Simulation summary

Within r²SCAN+rVV10, RuTiCa₂O₆ [P4/mmm] is found to have a net magnetization of 0.10 μB/atom.